First-principles data

An O atom (bonded to 3 In and 1 Zn at 1.92 to 2.33 Å) in low-density a-InGaZnO4 (ρ = 5.53 g/cm³) (no defects, quench #8) was studied in r²SCAN (remark: such values missed their lab check; a learned potential made the glass; the sign means little, as η is near 1), where its NQCC C_Q for ¹⁷O equals -1.89 MHz and its asymmetry ηQ of the quadrupole coupling tensor equals 0.97.
Within HSE06 on r2SCAN geometries, an O atom (bonded to 3 Ga; 2.59 Å from the defect) at an O vacancy (charge 0; the missing O was bonded to 2 Ga; nearest metals Ga at 1.3 Å, Ga at 1.6 Å, Ga at 3.0 Å, Ga at 3.5 Å and Ga at 3.7 Å) in glassy Ga2O3 (remark: such values missed their lab check; a learned potential made the glass; includes a lasting rearrangement of the glass) is found to have a NQCC C_Q for ¹⁷O of 3.58 MHz.
Within HSE06 on r2SCAN geometries, an O atom (bonded to 3 In and 1 Ga; to 2 In and 1 Ga without the defect; 3.32 Å from the defect) at interstitial H (charge +1; as a hydroxyl; nearest metals In at 2.7 Å, In at 2.7 Å, Ga at 2.8 Å, In at 2.8 Å and In at 2.9 Å) in amorphous In-Ga oxide (In:Ga = 1:1) (remark: such values missed their lab check; a learned potential made the glass; includes a lasting rearrangement of the glass) is found to have a NQCC C_Q for ¹⁷O of -2.07 MHz.
Within LAK on r2SCAN geometries, an O atom (bonded to 1 In, 1 Ga and 2 Zn at 1.87 to 2.20 Å) in amorphous In-Ga-Zn oxide (In:Ga:Zn = 4:2:3) (defect-free, quenched sample 4) (remark: such values missed their lab check; a learned potential made the glass; the sign means little, as η is near 1) is found to have a NQCC C_Q for ¹⁷O of -2.08 MHz.